Task: estimate the DFT-r2SCAN result for Ti2MoSn (No. 63).
Answer: density of states at the Fermi energy including spin-orbit interaction 0.34 per eV per atom

Task: estimate the r2SCAN+U result for cerium pentaphosphate (No. 53).
Answer: number of electrons in occupied 5d states per Ce atom 1.0, occupied Ce 5d band centre relative to the VBM -6.41 eV, number of electrons in occupied 4f states per Ce atom 1.1, occupied Ce 4f band centre relative to the VBM -0.20 eV, number of electrons in occupied 3p states per P atom 0.9 and occupied P 3p band centre relative to the VBM -7.91 eV

Task: estimate the DFT-r2SCAN result for CaYMg2 (No. 225).
Answer: Ca 3d partial density of states at the Fermi level per eV per Ca atom 0.59 and Y 4d partial density of states at the Fermi level per eV per Y atom 1.44

Task: estimate the DFT-r2SCAN result for VFeAlC (No. 164).
Answer: net magnetization 0.0 μB/atom